DFT results

r2SCAN+D3(BJ)-ATM run on LuCuSe2 in Pnma, #62 (remark: doubtful: it includes the strain energy of another functional's geometry) finished: formation energy = -1.36 eV/atom
DFT (r2SCAN) run on MoSi5Ge6 in P3m1, #156 finished: formation energy = 0.26 eV/atom
DFT (r2SCAN) run on Ra2SeF2 in I4/mmm, #139 finished: formation energy = -3.32 eV/atom
DFT (r2SCAN) run on L12 PtPd3 finished: formation energy = -0.02 eV/atom
DFT (LDA) run on TaNb2Si2C5 in P3m1, #156 (remark: doubtful: it includes the strain energy of another functional's geometry) finished: formation energy = 0.06 eV/atom
vdW-DF3-opt1 run on AuAlS2 in Pccm, #49 finished: formation energy = -0.78 eV/atom
DFT-PBEsol run on SnGeSi6 in R3m finished: formation energy = 0.07 eV/atom
hybrid DFT (HSE06) run on ZrTaNb in P3m1, #156 (remark: doubtful: it includes the strain energy of another functional's geometry) finished: formation energy = 0.12 eV/atom